Computed values

r2SCAN gives Cs16Ag8Bi7AuCl48 [I4/mmm] an E_f of -1.6 eV per atom.

r2SCAN predicts that the W2Mo2C3(0001) surface [P63/mmc] has a vacuum work function of 4.6 eV.